## Ti2InC in P6_3/mmc
DFT-r2SCAN results
unscreened Drude plasma frequency ħω_p: 3.62 eV
smallest principal Drude plasma energy ħω_p: 1.83 eV
first (lowest) plasmon energy: 15.04 eV
solar-weighted absorptance of an optically thick sample: 48 %
daylight transmittance of a 10 nm film: 22 %
bandwidth of hyperbolic dispersion: 0.00 eV

## Y4SnGe2 in I-42d
DFT-r2SCAN results
magnitude of the Ge quadrupole coupling constant: 31.6 MHz
frequency of the uppermost Ge NQR line: 5.17 MHz

## PrCrTeO6 in P-31c
r²SCAN+U results
remark: 4f levels left out; 4f moments left out
pressure derivative of the band gap: 18.5 meV/GPa
theoretical V(dE_g/dV): -2.75 eV
theoretical logarithmic volume derivative of the minimum direct bandgap: -2.82 eV
logarithmic volume derivative of the magnetic moment: 0.13
bulk modulus under hydrostatic loading: 148 GPa

## Y2CuGe2O8 in Cm
r²SCAN+U results
shortest Ge–O distance: 1.75 angstrom
shortest Cu–O distance: 1.88 angstrom
shortest Y–O distance: 2.23 angstrom

## Sc4GaSbO in Cmcm
DFT-r2SCAN results
principal component of the electric field gradient at the gallium site: -2.60 ×10²¹ V/m²
(V_xx − V_yy)/V_zz at the Ga site: 0.10
magnitude of the Ga quadrupole coupling constant: 10.7 MHz
frequency of the uppermost Ga NQR line: 5.38 MHz
principal component of the electric field gradient at the antimony site: -3.40 ×10²¹ V/m²
(V_xx − V_yy)/V_zz at the Sb site: 0.12

## La2S6O21 in P-1
DFT-r2SCAN results
elastic stiffness constant C24: -5.4 GPa
elastic stiffness constant C25: -3.1 GPa
elastic stiffness constant C26: -1.3 GPa
elastic stiffness constant C34: -7.8 GPa
elastic stiffness constant C35: -8.4 GPa
elastic stiffness constant C36: -1.9 GPa

## SrCu4Al2 in I4/mcm
DFT-r2SCAN results
enthalpy of formation: -0.24 eV atom⁻¹

## Ra2MnTaO6 in I4/mmm
r²SCAN+U results
principal component of the electric field gradient at the tantalum site: -28.9 ×10²¹ V/m²
(V_xx − V_yy)/V_zz at the Ta site: 0.00
magnitude of the Ta quadrupole coupling constant: 2217 MHz
frequency of the uppermost Ta NQR line: 475 MHz

## LuThS2 in R-3m
DFT-r2SCAN results
shortest Lu–S distance: 2.67 angstrom
shortest Th–S distance: 2.91 angstrom

## cubic silicon diphosphide
DFT-r2SCAN results
ε_2 at 3 eV excluding the intraband (Drude) term: 22
ε_2 at 5 eV excluding the intraband (Drude) term: 21

## EuGa2O4 in Ama2
DFT-r2SCAN results
magnetization: 0.80 T
spin polarization ratio at the Fermi level: 92 %

## LiTl2RhCl6 in P-3m1
r²SCAN+SOC results
r2SCAN+SOC band gap: 1.80 eV

## ordered SnBr0.5Cl1.5 in C2/m
r²SCAN+rVV10 shifted to the HSE06 gap results
zero-frequency electronic refractive index: 2.09
ε_inf: 4.37
n(589 nm): 2.18
optical birefringence (λ → ∞): 0.157
refractive-index anisotropy at 589 nm: 0.182
V-number: 16

## ordered CeBr0.5Cl2.5 in Pm
r²SCAN+U results
opposite-spin valence band edge below the VBM: 1.14 eV
conduction band edge splitting ΔE_c between spin channels: 0.89 eV

## Ba2In2Ge in C2/m
DFT-r2SCAN results
CIE L*: 72
a* coordinate in CIELAB color space: 0.00
CIELAB b*: 1
CIELAB chroma C*: 1

## Ta8W in I4/mmm
DFT-r2SCAN results
Bader partial charge averaged over Ta sites: 0.11 e
Bader partial charge averaged over W sites: -0.87 e

## Y3RhC4 in Immm
DFT-r2SCAN results
unscreened Drude plasma frequency ħω_p: 3.37 eV
smallest principal Drude plasma energy ħω_p: 1.70 eV
first (lowest) plasmon energy: 14.26 eV
solar-weighted absorptance of an optically thick sample: 55 %
daylight transmittance of a 10 nm film: 34 %
bandwidth of hyperbolic dispersion: 0.34 eV

## Ti12TaSn3 in Pmmm
DFT-r2SCAN results
remark: metallic, and in good metals electrons carry most of the heat
B/G ratio: 2.13
longitudinal sound velocity: 5.42 km s⁻¹
transverse sound velocity: 2.91 km s⁻¹
mean acoustic wave velocity: 3.25 km s⁻¹
Debye temperature: 370 K
minimum lattice thermal conductivity: 0.91 W m⁻¹ K⁻¹

## HfAgZn2 in Cmcm
DFT-r2SCAN results
occupation n_5d per Hf atom: 3.5
normalized first moment of the occupied Hf 5d projected density of states about E_F: -1.85 eV
occupation n_4d per Ag atom: 9.7
normalized first moment of the occupied Ag 4d projected density of states about E_F: -5.43 eV
occupation n_3d per Zn atom: 9.9
normalized first moment of the occupied Zn 3d projected density of states about E_F: -7.37 eV

## ZnFe2Cl8 in C2/m
r²SCAN+U+rVV10 results
shortest Fe–Cl distance: 2.15 angstrom
shortest Zn–Cl distance: 2.45 angstrom

## SrAgSbSe3 in P2_1/m
r²SCAN+rVV10 shifted to the HSE06 gap results
theoretical offset of the absorption onset above the band gap: 0.23 eV
lowest photon energy with direct absorption coefficient α_dir ≥ 10 μm⁻¹: 2.24 eV
optical absorption coefficient for vertical transitions at a wavelength of 589 nm: 4.1 per μm
ideal solar cell efficiency η (thickness L = 0.5 μm, direct absorption): 24.3 %

## TiCl4·5H2O in C2/c
DFT-HSE06 results
theoretical bandgap energy: 3.82 eV

## La8CoMn7O24 in Pm-3m
r²SCAN+U results
5d-projected local density of states at the Fermi level per eV per lanthanum atom: 0.002
4f-projected local density of states at the Fermi level per eV per lanthanum atom: 0.002
3d-projected local density of states at the Fermi level per eV per cobalt atom: 0.15
3d-projected local density of states at the Fermi level per eV per manganese atom: 0.22
2p-projected local density of states at the Fermi level per eV per oxygen atom: 0.049

## CeCo2As2 in I4/mmm
DFT-r2SCAN results
enthalpy of formation: -0.74 eV atom⁻¹